Simulation summary

Ni9Sn2Sb in P4/mmm
functional: DFT-r2SCAN
imaginary part of the dielectric constant due to interband transitions at 0.5 eV: 24
imaginary part of the dielectric constant due to interband transitions at 0.75 eV: 47
imaginary part of the dielectric constant due to interband transitions at 1 eV: 82
imaginary part of the dielectric constant due to interband transitions at 1.25 eV: 61
imaginary part of the dielectric constant due to interband transitions at 1.5 eV: 43
imaginary part of the dielectric constant due to interband transitions at 2 eV: 18